Ti2Ru3Ni2Al3 (P4mm), (110) surface, 8.5 Å film | hybrid DFT (HSE06) (remark: doubtful: it includes the strain energy of another functional's geometry) | surface energy 2.36 J/m²
Ba2ZnSi2SO6 (P1), close pair | PET-OMAD-S (machine-learned potential) | interaction energy of the pair (negative for attraction) 0.789 eV